Simulation summary

[optB88-vdW//r2SCAN+rVV10] bare cubic TaN(100), distorted, reaction Hf(NMe2)4 → C8H23HfN4* + H* (by C-H scission, on the surface's metal atoms; Hf(NMe2)4 = tetrakis(dimethylamido)hafnium) at a full inhibitor layer of bis(dimethylamino)dimethylsilane (bound by SiMe2(NMe2)2 → SiC4H12N* + C2H6N*; 1.3 per nm²), 1.54 nm² cell (remark: not checked against measurements; a product has no bond to the surface, and might desorb; its electronic state is in doubt; the ideal slab's distortion is peculiar to this cell): energy of the adsorbed products relative to the separated reactants = -0.05 eV
[optB88-vdW//r2SCAN+rVV10] bare a-HfO2, reaction MoO2Cl2 → MoO2Cl* + Cl* at a full inhibitor layer of aniline (bound by aniline → C6H6N* + H*; 1.7 per nm²), less one molecule per cell,, supercell area of 1.19 nm² (remark: not checked against measurements; one patch of a glass that a learned potential made; the reference layer relaxed to a lower form): energy of the adsorbed products relative to the separated reactants = -2.64 eV
[rev-vdW-DF2//r2SCAN+rVV10] amorphous SiO2 with 4.1 OH per 100 Å² of surface, reaction O-[C3H9Si]* + Ru(EtCp)(NC4H4) → O-Ru(NC4H4)* + [C3H9Si]EtCp (Ru(EtCp)(NC4H4) = (ethylcyclopentadienyl)(pyrrolyl)ruthenium) at a full inhibitor layer of (dimethylamino)trimethylsilane (bound by SiMe3(NMe2) + H* → SiC3H9* + C2H7N; 2.8 per nm²), less one molecule per cell,, supercell area of 1.45 nm² (remark: not checked against measurements; one patch of a glass that a learned potential made; the slab has a lower form): energy of the adsorbed products relative to the separated reactants = 2.67 eV, overall reaction energy, separated reactants to separated products = 3.46 eV
[rev-vdW-DF2//r2SCAN+rVV10] native cobalt oxide, modelled as wurtzite CoO(0001) with 5.7 bridging OH/nm², reaction [C4H9O3P]H* + MoO2Cl2 → [C4H9O3P]MoOCl2(OH)* at a full inhibitor layer of butylphosphonic acid (bound by BuPO3H2 → PC4H10O3* + H*; 2.8 per nm²), supercell area of 1.40 nm² (remark: not checked against measurements; a chelated product may be lower; its electronic state is in doubt; this method nearly closes the oxide's gap): energy of the adsorbed products relative to the separated reactants = -0.88 eV
[RPBE//r2SCAN+rVV10] clean Cu(111), reaction Si(OH)(OtBu)3 → C12H27O4Si* + H* (by O-H scission; Si(OH)(OtBu)3 = tris(tert-butoxy)(hydroxy)silane), supercell area of 1.48 nm² (remark: not checked against measurements): reaction energy from the separated reactants to the adsorbed products, with the surface annealed = 1.29 eV
[r2SCAN+rVV10] clean Ru(0001), reaction HfI4 → HfI3* + I* at a full inhibitor layer of bis(dimethylamino)dimethylsilane (bound by SiMe2(NMe2)2 → SiC6H17N2* + ½ H2; 1.9 per nm²), less one molecule per cell,, supercell area of 1.57 nm² (remark: not checked against measurements): energy of the adsorbed products relative to the separated reactants = -4.62 eV
[ωB97M-V//r2SCAN+rVV10] amorphous InGaZnO4 with 6.9 OH per 100 Å² of surface, reaction O-H* + MoOCl4 → O-MoOCl3* + HCl, supercell area of 1.16 nm² (remark: not checked against measurements; one patch of a glass that a learned potential made; other bonds change too; the slab has a lower form): overall reaction energy, separated reactants to separated products = -1.72 eV
[optB88-vdW//r2SCAN+rVV10] clean W(110), reaction HfCpCl3 → Hf(C5H5)Cl2* + Cl* (HfCpCl3 = trichloro(cyclopentadienyl)hafnium) at a full inhibitor layer of butanethiol (bound by BuSH → C4H9S* + ½ H2; 6.1 per nm²), less one molecule per cell,, supercell area of 1.48 nm² (remark: not checked against measurements; the inhibitors move aside, over an unknown barrier; the reference layer relaxed to a lower form): energy of the adsorbed products relative to the separated reactants = 1.34 eV
[optB88-vdW//r2SCAN+rVV10] Si(100)-(2×1), with one OH and one H on each dimer, and every OH on the same side of the row, reaction O-H* + MoOCl4 → O-MoOCl3* + HCl, 1.18 nm² cell (remark: not checked against measurements; other bonds change too): energy of the adsorbed products relative to the separated reactants = -2.19 eV, overall reaction energy, separated reactants to separated products = -1.86 eV, desorption energy of the gaseous by-product = 0.33 eV
[optB88-vdW//r2SCAN+rVV10] a-MoO3 surface (4.1 OH nm⁻²) representing the native oxide of molybdenum, reaction O-H* + MoCl5 → O-MoCl4* + HCl at a full inhibitor layer of bis(dimethylamino)dimethylsilane (bound by SiMe2(NMe2)2 + H* → SiC4H12N* + C2H7N; 2.0 per nm²), less one molecule per cell,, supercell area of 1.46 nm² (remark: not checked against measurements; one patch of a glass that a learned potential made; the reference layer relaxed to a lower form): energy of the adsorbed products relative to the separated reactants = -1.23 eV, overall reaction energy, separated reactants to separated products = -0.95 eV
[RPBE//r2SCAN+rVV10] Ru(0001) surface covered by disordered RuO2 with 3.8 OH/nm² (Ru native-oxide model), reaction hexyne → C6H10* (in which its C bonds to the surface's O; hexyne = 3-hexyne), supercell area of 1.57 nm² (remark: not checked against measurements; its electronic state is in doubt; one patch of a glass that a learned potential made): reaction energy from the separated reactants to the adsorbed products, with the surface annealed = -1.93 eV
[optB88-vdW//r2SCAN+rVV10] TiN(100) (clean surface), reaction GaCl3 → GaCl2* + Cl* at a full inhibitor layer of butanethiol (bound by BuSH → C4H9S* + ½ H2; 5.6 per nm²), less one molecule per cell,, supercell area of 1.78 nm² (remark: not checked against measurements; other bonds change too; the reference layer relaxed to a lower form): energy of the adsorbed products relative to the separated reactants = -1.69 eV
[rev-vdW-DF2//r2SCAN+rVV10] β-Si3N4(0001) with 6.0 OH and 6.0 NH per nm², carrying the product of O-H* + Mo(NtBu)2(NMe2)2 → O-Mo(NtBu)2(NMe2)* + HNMe2, reaction Mo(NtBu)2(NMe2)* + H2 → MoH(NtBu)(NHtBu)(NMe2)*, supercell area of 1.50 nm² (remark: not checked against measurements; the precursor's own reaction is doubtful; the slab has a lower form): energy of the adsorbed products relative to the separated reactants = 0.07 eV
[rev-vdW-DF2//r2SCAN+rVV10] Si0.5Ge0.5(100) with Si–Ge dimers each carrying OH on the Si and H on the Ge, the OH alternating sides along the row, reaction Ge-H* + MoCl5 → Ge-MoCl4* + HCl at a full inhibitor layer of (dimethylamino)trimethylsilane (bound by SiMe3(NMe2) + H* → SiC3H9* + C2H7N; 3.3 per nm²), less one molecule per cell,, supercell area of 1.22 nm² (remark: not checked against measurements; one random arrangement of the alloy): overall reaction energy, separated reactants to separated products = -0.04 eV